Calculated properties

PdS3Si [C2/m], -2.25% uniaxial deformation along [010], cell otherwise fixed | r2SCAN+rVV10 | energy difference ΔE with respect to the unstrained lattice: 5.276 meV per atom | applied uniaxial stress (σ > 0 for tension): -3.668 GPa
Cl2HfI4Rb2 [C2/m], -0.5% uniaxial deformation along [100] | r2SCAN | energy difference ΔE with respect to the unstrained lattice: 0.064 meV per atom | applied uniaxial stress (σ > 0 for tension): -0.112 GPa
In2NP [P3m1], (0001)-plane biaxial strain: -0.75% | LAK | energy difference ΔE with respect to the unstrained lattice: 1.485 meV per atom | average in-plane stress (tensile positive): -1.289 GPa
Hg2SeTe [R3m], (11-20)-plane biaxial strain: +4.5% | HSE06 | energy difference ΔE with respect to the unstrained lattice: 30.40 meV per atom | average in-plane stress (tensile positive): 3.086 GPa
S2Se4Sn3 [P-3m1], (0001)-plane biaxial strain: +4.5% | LDA (remark: doubtful: it relaxed to a cell whose proportions differ from the given one's by over 8%) | energy difference ΔE with respect to the unstrained lattice: 30.33 meV per atom | average in-plane stress (tensile positive): 4.101 GPa
AuGaTe2 [P1], (001)-plane biaxial strain: -1% | rVV10 | energy difference ΔE with respect to the unstrained lattice: 1.242 meV per atom | average in-plane stress (tensile positive): -0.662 GPa
open-framework Si (Si24), (010)-plane biaxial strain: +1% | r2SCAN | energy difference ΔE with respect to the unstrained lattice: 2.453 meV per atom | average in-plane stress (tensile positive): 1.779 GPa
2H-CSi, +1.2% uniaxial deformation along [1-100] | SCAN+rVV10 | energy difference ΔE with respect to the unstrained lattice: 2.314 meV per atom | applied uniaxial stress (σ > 0 for tension): 6.056 GPa
hexagonal-diamond Ge [P6_3/mmc], +1.5% uniaxial deformation along [1-100] | PET-MAD-S 1.6 (machine-learned potential) | energy difference ΔE with respect to the unstrained lattice: 1.523 meV per atom | applied uniaxial stress (σ > 0 for tension): 1.446 GPa
CdHgSTe [Pmm2], (001)-plane biaxial strain: -0.8% | GAM | energy difference ΔE with respect to the unstrained lattice: 0.692 meV per atom | average in-plane stress (tensile positive): -0.321 GPa
SeTeZn2 [R3m], (0001)-plane biaxial strain: +1% | SevenNet-0 (machine-learned potential) | energy difference ΔE with respect to the unstrained lattice: 1.332 meV per atom | average in-plane stress (tensile positive): 0.814 GPa
Cl2Cs2I2Sn [I4/mmm], (100)-plane biaxial strain: +0.8% | PET-OMAD-S+D3(BJ) (machine-learned potential) | energy difference ΔE with respect to the unstrained lattice: 0.649 meV per atom | average in-plane stress (tensile positive): 0.325 GPa